First-principles data

Crystal & Symmetry & System & Theory & Bader charge on Br [e] & Volume of the Br atom's Bader basin [Å^3] \\
\hline
Ti5Si3 & P63/mcm & Br trapped at a vacancy of Ti, the lowest of the inequivalent Ti sites, Br next to 5 Ti and 3 Si & r2SCAN & -0.89 & 21.4 \\
Al & #225 & point defect Br_i, lowest-energy site, Br coordinated by 4 Al & r2SCAN & -1.40 & 22.0 \\